With ωB97M-V//ωB97X-D3(BJ), we obtain for the electron-attachment-induced cleavage of vapor-phase PbCl$_3$ into neutral PbCl$_2$ and the atomic chlorine anion (remark: not checked against measurements) a thermochemical threshold energy at 0 K of -2.51 eV.

With PBE0-D3(BJ)//ωB97X-D3(BJ), we obtain for the gas-phase dissociative ionization e⁻ + Zr(vinyl)Cl3 → ZrCl3⁺ + C2H3 + 2 e⁻ (remark: not checked against measurements) a thermochemical threshold energy at 0 K of 11.12 eV.

Calculations on the reaction YH$_2$(NH$_2$)(g) + e⁻ → YH(NH$_2$)⁺(g) + H(g) + 2e⁻ with CCSD(T)//ωB97X-D3(BJ) (remark: not checked against measurements) yield a thermochemical threshold energy at 0 K of 8.88 eV.

Calculations on the gas-phase reaction e + AlCl(OH) → Al(OH) + Cl⁺ + 2e with ωB97M-V//ωB97X-D3(BJ) (remark: not checked against measurements) yield a thermochemical threshold energy at 0 K of 15.82 eV.

With B2GP-PLYP-D3(BJ)//ωB97X-D3(BJ), we obtain for the gas-phase ion-pair formation e⁻ + GeMe3(SMe) → GeMe3⁺ + SMe⁻ + e⁻ (remark: not checked against measurements) a thermochemical threshold energy at 0 K of 7.92 eV.

With B2GP-PLYP-D3(BJ)//ωB97X-D3(BJ), we obtain for the gas-phase DEA reaction IrF$_3$(OH) + e⁻ → IrF$_2$(OH)⁻ + F (remark: not checked against measurements) a thermochemical threshold energy at 0 K of 1.11 eV.

With CCSD(T)//ωB97X-D3(BJ), we obtain for the PbCl2⁺ + O + 2e⁻ channel in electron ionization of gaseous PbOCl2 (remark: not checked against measurements) a thermochemical threshold energy at 0 K of 11.03 eV.

Calculations on the gas-phase ion-pair formation e⁻ + Mo(NtBu)2Br → Mo(NtBu)Br⁻ + NtBu⁺ (rearranged) + e⁻ with r2SCAN-D4//ωB97X-D3(BJ) (remark: not checked against measurements) yield a thermochemical threshold energy at 0 K of 9.40 eV.